{"compound": "Sn2Hf2S3Se5", "space_group": "P3m1", "system": "selenium-site arsenic (site 3 of 5), 1 of 15 replaced", "method": "r2SCAN meta-GGA", "remark": "doubtful: it includes the strain energy of another functional's geometry", "substitutional energy [eV]": 2.40}
{"compound": "IrPTe", "space_group": "Pca21", "system": "phosphorus-site sulfur, 1 of 8 replaced", "method": "PET-OMAD-S (machine-learned potential)", "substitutional energy [eV]": 0.67}
{"compound": "NbHf2S3Te3", "space_group": "P3m1", "system": "tellurium-site antimony (site 2 of 3), 1 of 12 replaced", "method": "OFR2", "remark": "doubtful: it includes the strain energy of another functional's geometry", "substitutional energy [eV]": 1.22}
{"compound": "Zr3ScO", "space_group": "Pm-3m", "system": "scandium-site bismuth, 1 of 8 replaced", "method": "HSE06 hybrid DFT", "remark": "doubtful", "substitutional energy [eV]": -0.28}
{"compound": "Bi2PtSr6", "space_group": "P-62m", "system": "strontium-site hafnium (11-fold site), 1 of 18 replaced", "method": "rMS-RPBEl", "remark": "doubtful: it includes the strain energy of another functional's geometry", "substitutional energy [eV]": 2.26}
{"compound": "CsHSe", "space_group": "R3m", "system": "selenium-site tellurium, 1 of 16 replaced", "method": "mBEEF", "remark": "doubtful: it includes the strain energy of another functional's geometry", "substitutional energy [eV]": 0.48}
{"compound": "YbCsS2", "space_group": "P63/mmc", "system": "sulfur-site bromine, 1 of 16 replaced", "method": "GGA-PBEsol", "substitutional energy [eV]": -1.34}
{"compound": "stannite Ag2CdGeSe4", "space_group": "I-42m", "system": "Mg substituting for Ag, 1 in 8", "method": "rev-vdW-DF2", "remark": "doubtful: it includes the strain energy of another functional's geometry", "substitutional energy [eV]": -1.82}
{"compound": "Au6Cu5", "space_group": "Immm", "system": "Zn substituting for Au (next to 5 Au and 6 Cu), 1 in 18", "method": "GGA-PBEsol", "substitutional energy [eV]": -0.22}
{"compound": "2H-AlCuO2", "space_group": "P63/mmc", "system": "copper-site bismuth, 1 of 8 replaced", "method": "GGA-PBEsol", "substitutional energy [eV]": 1.15}
{"compound": "CaNi4Si6", "space_group": "I-42m", "system": "Sb substituting for Si (8-fold site), 1 in 18", "method": "PET-OMAD-S (machine-learned potential)", "substitutional energy [eV]": 1.11}
{"compound": "zinc-blende SiGe", "system": "silicon-site lithium, 1 of 27 replaced", "method": "SevenNet-0 (machine-learned potential)", "substitutional energy [eV]": 0.81}